tetragonal MoGe₂, Pb_Mo center, +1% biaxial strain in the (001) plane, 1/9 doping by SevenNet-l3i5 (machine-learned potential) → ΔE_sub 4.14 eV
D88 V₅Si₃, neutral Vac_V center (15-fold site), supercell of 32 atoms by DFT-PBE → density of states within about 0.4 eV of the Fermi energy 0.814 states/eV per atom
Hf2CoAuSn2 (space group R3m), (11-20) surface, 8.8 Å film by MACE-MPA-0 (machine-learned potential) → surface energy σ 1.46 J m-2
B2 CoAl (space group Pm-3m) by DFT (LDA) → atomic volume 11.0 Å^3/atom
Nb3Mo4 (space group C2/m) by PET-MAD-S 1.6 (machine-learned potential) → B0 154 GPa
HgZn₅Te₆ (space group #8) by DFT-PBEsol → electron effective mass 0.07 m_e
2H-SnS₂, 2D form, thickness of 2 layers by revPBE+D3(BJ) → electron affinity 5.19 eV; vs experiment: SnS2 (P-3m1): electron affinity 4.16 eV (single crystal, 300 K, slight surface contamination, possible band bending, XPS and IPES)
β-Sn (space group #141) by DFT-PBEsol → unit-cell parameter a 5.811 Å, c lattice constant 3.161 Å, calculated density 7.387 g/cc, avg. NN distance rNN 3.011 Å, shortest nearest-neighbor distance 3.011 Å; vs experiment: a = 5.831, c = 3.182 Å (β), density 7290 kg/m³ (β (white), 293 K)
Y2Sc2InN5 (space group I4/mmm), (110) surface, 7.1 Å film by r²SCAN+rVV10 → calculated direct band gap 0.759 eV
AuBiTe₄ (space group #10), neutral V_Au center, supercell of 24 atoms by DFT (LDA) → density of states within about 0.4 eV of the Fermi energy 0.372 states/eV per atom
RuS2 (space group Pnnm), (100) surface, 6.8 Å film by PET-OMat-S+D3(BJ) (machine-learned potential) → surface energy σ 1.98 J m-2
BiSbTe₃ (space group #160), 2D form, thickness of 3 layers by PBE+D3(BJ) → calculated band gap 0.34 eV
Ga₃As₂Sb(112̄0) (space group #156), 8.2 Å thick film by DFT (r2SCAN) → IP 5.04 eV
gray As (space group R-3m), neutral He interstitial, 32-atom cell by DFT (r2SCAN) → density of states within about 0.4 eV of the Fermi energy 0.113 states/eV per atom
Si5C3Ge2 (space group Imm2) by PET-OMat-S (machine-learned potential) → GH 82.32 GPa, Young's modulus (Voigt–Reuss–Hill average) 204.0 GPa, polycrystalline Poisson's ratio ν (Hill average) 0.239, Vickers hardness HV from an empirical formula 12.43 GPa
RuCu2 (space group I4/mmm), (001) surface, 5.8 Å film by DFT-PBEsol → workfunction 4.77 eV
AuInO2 (space group R-3m), (10-10) surface, 4.8 Å film by DFT (r2SCAN) → avg. NN distance rNN 2.024 Å, slab thickness d between the centres of the outermost atoms 3.953 Å, shortest nearest-neighbor distance 1.898 Å
FeNiF₄ (space group #65) by DFT-PBEsol (remark: without LO-TO splitting) → top zone-centre optical mode 444 cm⁻¹
GeSi₃ (space group #51) by DFT (r2SCAN) → unit-cell parameter a 3.884 Å, length of lattice vector b 3.884 Å, c lattice constant 10.97 Å
Janus PtSSe (space group #156), 2D form, thickness of 2 layers by rev-vdW-DF2 → energy of cleavage 0.52 J m-2
Nb₂BP (space group #194) by PET-MAD-S 1.6 (machine-learned potential) → B0 192 GPa
ScGeSbTe₄, 2D form by vdW-DF (remark: doubtful) → IP 4.84 eV
GeSiO₄ (space group #12) by HSE06@PBE → calculated band gap 5.69 eV
chalcopyrite MgSiAs₂ (space group #122), neutral V_Mg center, 32-atom host supercell, chemical potentials taken from the elemental phases by LAK (remark: doubtful: it includes the strain energy of another functional's geometry) → formation energy 3.40 eV